At the BLYP level, In4GaAsSb4 in R3m, no. 160 (at 6 GPa) shows an electronic density of states near the Fermi level (within about 0.2 eV) of 0.038 states/eV per atom.
According to mBEEF, Pb4GeSn3 in Cmm2 (+3.6% uniaxial strain along [001], other dimensions held) has an electronic density of states near the Fermi level (within about 0.2 eV) of 0.213 states/eV per atom.
According to optB88-vdW, Ti6PdSn2 in P-62m, no. 189 has an electronic density of states near the Fermi level (within about 0.2 eV) of 1.012 states/eV per atom.
According to v2-sregTM, InZrPd2 in P4/mmm, no. 123 has an electronic density of states near the Fermi level (within about 0.2 eV) of 0.600 states/eV per atom and a mean Fermi velocity ⟨v_F⟩ of 3.768 10⁵ m/s.
According to TM, NbWMoSi6 in Fmm2 has an electronic density of states near the Fermi level (within about 0.2 eV) of 0.284 states/eV per atom.
At the GGA-PBEsol level, B27-TiB shows an electronic density of states near the Fermi level (within about 0.2 eV) of 0.498 states/eV per atom.
According to HSE, HgP2 in C2/m, no. 12 has an electronic density of states near the Fermi level (within about 0.2 eV) of 0.277 states/eV per atom and a mean Fermi velocity ⟨v_F⟩ of 9.839 10⁵ m/s.
At the r2SCAN+SOC level, MgZr3N in Pmmm (-2.4% biaxial strain in the (100) plane) shows an electronic density of states near the Fermi level (within about 0.2 eV) of 0.482 states/eV per atom, a ΔE vs. the undeformed cell of 18.02 meV/atom and an average in-plane stress (σ_xx + σ_yy)/2 (tensile > 0) of -6.544 GPa.
At the PBEsol+SOC level, Pb2MnO2Cl2 in I4/mmm, no. 139 shows an electronic density of states near the Fermi level (within about 0.2 eV) of 0.170 states/eV per atom, a max. atomic spin moment m_s of 4.201 μ_B and a highest atom-resolved orbital moment m_L in absolute value of 0.002 μ_B.
According to r2SCAN+rVV10, W2TiSiC4 in P3m1 has an electronic density of states near the Fermi level (within about 0.2 eV) of 0.464 states/eV per atom.
According to GGA-PBEsol, CaYZn4 in F-43m, no. 216 has an electronic density of states near the Fermi level (within about 0.2 eV) of 0.437 states/eV per atom, an arithmetic mean of the Voigt and Reuss shear moduli of 40.83 GPa, a Hill-averaged Young's modulus of 101.7 GPa, an elastic modulus C11 of 114.3 GPa, an elastic modulus C12 of 42.74 GPa and an elastic modulus C44 of 44.60 GPa.
According to N12-SX, LiRuAs in P-62m, no. 189 has an electronic density of states near the Fermi level (within about 0.2 eV) of 0.198 states/eV per atom.
According to DFT-LDA, Bi3Sb2Te in P-3m1, no. 164 has an electronic density of states near the Fermi level (within about 0.2 eV) of 0.598 states/eV per atom.
According to rVV10, GeSeTe in C2/m, no. 12 has an electronic density of states near the Fermi level (within about 0.2 eV) of 0.445 states/eV per atom.
At the r²SCAN level, La3As2Te in Immm shows an electronic density of states near the Fermi level (within about 0.2 eV) of 0.326 states/eV per atom.
At the DFT-LDA level, CaMgLi in I4mm, no. 107 shows an electronic density of states near the Fermi level (within about 0.2 eV) of 0.660 states/eV per atom and a mean Fermi velocity ⟨v_F⟩ of 4.468 10⁵ m/s.